When Fe2GaAl (P4/mmm) is calculated with r2SCAN meta-GGA, the electronic DOS at the Fermi energy is 0.20 per eV per atom.

When NiPt5Bi (P4/mmm) is calculated with r2SCAN meta-GGA, the electronic DOS at the Fermi energy is 0.63 per eV per atom.

When NdMnSi (P4/nmm) is calculated with r2SCAN meta-GGA, the electronic DOS at the Fermi energy is 0.18 per eV per atom.

We ran r2SCAN meta-GGA on KFeUS3 (Cmcm) and found that its electronic DOS at the Fermi energy is 0.33 per eV per atom.

We ran r2SCAN meta-GGA on manganese mononitride (P63/mmc, no. 194) and found that its electronic DOS at the Fermi energy is 0.26 per eV per atom.

When Ba7LaRh3 (R3m, no. 160) is calculated with r²SCAN+rVV10, the electronic DOS at the Fermi energy is 0.54 per eV per atom.

We ran r2SCAN meta-GGA on YFeCoGe2 (I-4m2, no. 119) and found that its electronic DOS at the Fermi energy is 0.31 per eV per atom.

When RuVSe4 (P1, no. 1) is calculated with r²SCAN+rVV10, the electronic DOS at the Fermi energy is 0.15 per eV per atom.

We ran r2SCAN meta-GGA on Sr2Al (I4/mmm) and found that its electronic DOS at the Fermi energy is 0.44 per eV per atom.

We ran r2SCAN meta-GGA on V4MnIr5 (P4/mmm, no. 123) and found that its electronic DOS at the Fermi energy is 0.75 per eV per atom.